We ran optB88-vdW//rev-vdW-DF2 on N$_2$O* dissociation to NO* + N* on CH$_2$CHCHCH$_2$/Ru(0001) with 2.0 CH$_2$CHCHCH$_2$ species/nm² (slab area 1.02 × 10⁻¹⁴ cm² per cell) (remark: the same calculation in rev-vdW-DF2 missed its lab check on clean surfaces' barriers; the clean surface's value is doubtful) and found that its transition-state destabilization relative to the clean surface, both energies referenced to the gas (positive = less stable) is -0.23 eV.
When CH$_3$CH(CH$_3$)OH* → CH$_3$CH(CH$_2$)OH* + H* on EtCp-precovered Ir(111) (1.9 EtCp/nm²) (slab area 1.61 × 10⁻¹⁴ cm² per cell) is calculated with optB88-vdW//rev-vdW-DF2 (remark: the same calculation in rev-vdW-DF2 missed its lab check on clean surfaces' barriers; it binds differently on the clean surface; the clean surface's cell may differ in width), the transition-state destabilization relative to the clean surface, both energies referenced to the gas (positive = less stable) is 0.25 eV.